Simulation summary

Calculations on Li and Zr co-doped wurtzite GaN (8.33% and 16.7% of cation sites, respectively) (stress-free, Ga36Zr8Li4N48 SQS supercell, one configuration, monodomain) with r²SCAN (remark: the same calculation in r2SCAN+rVV10 missed its lab check) yield a piezoelectric constant d33 of 9.4 pm/V, a piezoelectric constant d31 of -3.4 pm/V, a piezoelectric constant d15 of -3.7 pm/V and a piezoelectric constant d33,f of a clamped film (along c) of 6.60 pm/V.